Computed values

When CaMgSSe [Amm2, No. 38] is calculated with SevenNet-0+D3(BJ) (machine-learned potential) (remark: doubtful: the cell and its end members may not have kept one structure), the energy of mixing from CaMgS2 and CaMgSe2 in the Cmcm structure is 16.09 meV/atom.